Simulation summary

compound	symmetry	method	density of states at the Fermi level [per eV per atom]
Ba₃Sr₅Cu₄Co₄O₂₄	No. 8	r²SCAN+U	0.40
D019 MoIr₃	-	DFT-r2SCAN	0.53
TiTaAl	Pnma	DFT-r2SCAN	0.68
YAg₂Sn₃Se₆	No. 12	r²SCAN+rVV10	0.31
Cu2NiSiSe4	Fmm2	DFT-r2SCAN	0.20
Na2Pa2ZrSe6	C2/m	r²SCAN+rVV10	0.54
LaBi₂Sb	No. 123	r²SCAN+rVV10	0.59
Ga₇Al₃	No. 12	DFT-r2SCAN	0.36
Sr₂Rh₃CuGa₄	No. 115	DFT-r2SCAN	0.51
BaNi2In2	P4/nmm	DFT-r2SCAN	0.69
FeNi₅Zn₂	No. 139	DFT-r2SCAN	0.36
Y₂FeIr₄B₄	No. 69	DFT-r2SCAN	0.17